DFT results

With r²SCAN+SOC, we obtain for Pd2In (space group Pnma) an atomic volume of 16.5 Å^3/atom.
With DFT-HSE06, we obtain for the calcium palladium arsenide Ca$_3$Pd$_2$As$_4$ (space group C2/m, monoclinic) a computed band-gap energy of 0.00 eV.